Computed values

At the DFT-HSE06 level, orthorhombic Ag1 In1 Se3 Sr1 in #63 shows a CBM effective mass of 0.12 mₑ. According to DFT-r2SCAN, monoclinic Hg2 S3 Se2 Te1 Zn4 in #5 has a frequency of the lowest Γ-point optical mode (negative values denote imaginary frequencies) of 23.45 cm-1.